corundum (Al2O3), W(i), charge +1, spin 1/2, about Ci symmetry, nucleus: W with 6 O at 2.13 to 2.15 Å and 2 Al at 2.28 Å, part of the defect and with the most spin; HSE06 (remark: transition-metal guests' couplings missed their lab check; the orbital term is left out, and may be large; the isotropic part lacks core polarization; in a test radical the isotropic part was over 25% off the all-electron value); axial part b of the tungsten-183 hyperfine interaction (A∥ = a_iso + 2b): 21.9 MHz
monoclinic HfO2, W(i), charge +1, spin 1/2, about C1 symmetry, nucleus: W with 6 O at 2.09 to 2.21 Å and 4 Hf at 2.59 to 2.84 Å, part of the defect and with the most spin; r²SCAN on HSE06 geometries (remark: transition-metal guests' couplings missed their lab check; the orbital term is left out, and may be large; the isotropic part lacks core polarization; in a test radical the isotropic part was over 25% off the all-electron value); axial part b of the tungsten-183 hyperfine interaction (A∥ = a_iso + 2b): 8.59 MHz